Compound	Case	Method	Remark	Result
interstitial-type H defect near the interface of an orthorhombic Hf0.5Zr0.5O2(100) layer on non-crystalline Al2O3	3.5 Å into the amorphous Al2O3 from interface 1, bonded to 1 O at charge +1, bonded to 2 Al at charge -1	DFT (r2SCAN)	one site in one model; its depth differs with its charge; the same calculation in HSE06 missed its lab check	effective correlation energy U (charge 0) -2.96 eV
interstitial O near the interface of Hf0.5Zr0.5O2/SiO2 on Si(001)	0.6 Å into the Si from interface 1, the upper (001) face of Si against SiO2, bonded to 2 Si at charge 0, bonded to 2 Si at charge -2	HISS	one site in one model; its rebonding leaves an atom further out short of a bond; the defect moves or rebonds away from this site; not converged with the cell's size; its depth differs with its charge; the same calculation in HSE06 missed its lab check	effective correlation energy U (charge -1) -1.08 eV